First-principles data

ruthenium aluminide (110) on top of magnesium carbonate (10−14) (calcite structure)
functional: r2SCAN+rVV10
film–substrate separation: 2.27 angstrom

crystalline Hf3NbN4 gate electrode on a-Al2O3
functional: r2SCAN with HSE06 band edges
remark: a learned potential made the glass; doubtful
p-type Schottky barrier: 3.519 eV

monolayer Bi2Se3 on TiSe2
functional: r2SCAN+rVV10 with HSE06 band edges
remark: this method failed a lab check: a barrier's change between two contacts, against spectra
p-type Schottky barrier: 0.922 eV

copper germanium telluride (010) (Imm2)/Ru2B3(10-10) (P63/mmc)
functional: r2SCAN+rVV10
ideal work of separation: 1.55 J m⁻²
minimum distance across the interface d_min: 2.07 angstrom
contact potential difference: -0.45 eV

dititanium oxide (0001) (P-3m1)/zinc phosphide (101) (P42/nmc)
functional: r2SCAN+rVV10
minimum distance across the interface d_min: 2.51 angstrom
interfacial dipole shift: 0.31 eV

titanium monosilicide on top of silicon(110), with Sc segregated at the interface
functional: r2SCAN with HSE06 band edges
remark: this method failed its lab check
n-type Schottky barrier: 0.42 eV
p-type Schottky barrier: 0.70 eV

junction between β-AlGa0.75In0.25O3 and β-Ga2O3, strained to β-Al0.5Ga1.5O3 (001)
functional: a dielectric-dependent hybrid + spin-orbit coupling
conduction band lineup (second layer measured from the first layer): -0.518 eV
calculated band gap E_g of the first layer: 5.789 eV
calculated band gap E_g of the second layer: 5.150 eV

ZrZn2 on top of cadmium telluride (001)
functional: r2SCAN with HSE06 band edges
remark: this method failed its lab check
n-type Schottky barrier: 0.21 eV
p-type Schottky barrier: 1.04 eV